Mobile electrons in K2PdSe2 (potassium palladium selenide) (Immm, orthorhombic) was studied in r2SCAN + spin-orbit coupling (remark: The undoped crystal's own electrons and holes change the coefficient by 10 μV/K or more up to 10¹⁸ per cm³ at 900 K, and the second set's often at heavier doping and lower temperature too. Those values hang on the gap, and on giving electrons and holes the same relaxation time. r2SCAN usually makes a gap too narrow. HSE06 gives these bands a gap of 1.62 eV), where its Seebeck coefficient (1e+18 cm⁻³ doping, 600 K) equals -676 μV/K, its Seebeck coefficient (1e+19 cm⁻³ doping, 600 K) equals -478 μV/K, its Seebeck coefficient (1e+20 cm⁻³ doping, 600 K) equals -281 μV/K and its Seebeck coefficient (1e+21 cm⁻³ doping, 600 K) equals -94 μV/K.
Within r²SCAN, Ni5Si (Cmmm) is found to have a high-frequency edge of the phonon DOS of 339 cm-1, an arithmetic mean of the phonon frequencies of 225 cm-1, a Debye temperature from the mean phonon frequency of 431 K, a largest phonon band gap of 0 cm-1, a zero-point energy of 41.8 meV/atom and a specific heat at constant volume at 298 K of 0.419 kJ/(kg K).
Mg14CoVO16 (magnesium cobalt vanadium oxide) (Pmmm, orthorhombic) (T = 300 K) was studied in r2SCAN+U, where its lattice thermal conductivity κ_L of an individual 100 nm crystallite along the a axis equals 16 W/(m·K), its lattice thermal conductivity along the b axis within a single 100 nm grain equals 13 W/(m·K) and its lattice thermal conductivity along the c axis within a single 100 nm grain equals 14 W/(m·K).
Within r²SCAN, zinc orthoarsenite (Zn3As2O6) (P21/c, monoclinic) (T = 300 K) is found to have a median mean free path of heat-carrying phonons of 22 nm, a thermal-conductivity-weighted median phonon group velocity of 1.9 km s⁻¹ and a median phonon scattering time for heat-carrying modes of 12 ps.